Computed values

Within rev-vdW-DF2, intermetallic LaPdAl3 in I4mm is found to have an E_f of -0.73 eV/atom.
hafnium molybdenum nitride (HfMoN2) in P-3m1 was studied in PBEsol, where its E_f equals -1.07 eV/atom.
Within MACE-MPA-0 (machine-learned potential), magnesium cadmium zinc oxide (Mg2CdZn3O6) in Cm is found to have an E_f of -1.89 eV/atom.
Within PET-MAD-S 1.6 (machine-learned potential), ordered In0.5Ga0.5Sb in P3m1 is found to have an E_f of -0.20 eV/atom.